Calculated properties

According to DFT-PBE, dyscrasite (Ag3Sb) [No. 25] (ε_biax = -0.5% in the (001) plane) has an electronic DOS in a window of about ±0.2 eV centered on the Fermi energy of 0.277 states/eV per atom. At the DFT-PBEsol level, rocksalt magnesium oxide (ε_biax = +3% in the (001) plane) shows an ε(0) of 12.6. Measurements on unstrained MgO (Fm-3m) find a static permittivity of 9.8 (at 10 GHz). At the DFT-r2SCAN level, MnV3O6F2 [Amm2] shows a magnetic moment of 0.67 Bohr magnetons per atom. According to DFT-PBE, GeSi3C3Sn [No. 156] has a length of lattice vector a of 3.403 Å, a length of lattice vector c of 11.40 Å, a mass density of 4.526 g/cc, a mean NN distance of 1.968 Å, a shortest center-to-vertex distance in the Sn coordination polyhedron of 2.133 Å and a distance from Sn to its farthest first-shell neighbor of 2.133 Å. At the DFT-PBE level, Fe6Co5Ni [Pmmm] (-1.6% uniaxial strain along [010]) shows an atomic volume of 11.5 Å³/atom. At the PET-OMat-S (machine-learned potential) level, NiPtGeSi [No. 6] shows a formation energy from the elements of -0.47 eV per atom. According to DFT-PBE, rock-salt PbSe [Fm-3m] (-3% uniaxial strain along [111]) has a length of lattice vector a of 6.200 Å, a mass density of 7.984 g/cc, a mean NN distance of 3.100 Å, a shortest center-to-vertex distance in the Se coordination polyhedron of 3.100 Å, a distance from Se to its farthest first-shell neighbor of 3.100 Å and an average lateral strain of 1.037 %. Measurements on unstrained PbSe (Fm-3m) find a density of 8.27 g/cm³ (theoretical (fully dense) density). Measurements on unstrained PbSe (cubic, Fm-3m) find a = 6.125 Å. At the DFT-PBE level, CsCl-type thallium bromide [No. 221] shows a length of lattice vector a of 4.045 Å, a mass density of 7.133 g/cc and a mean NN distance of 3.503 Å. As measured, it has a = 3.968 Å (CsCl type) and a density of 7.5 g/cm³ (cubic).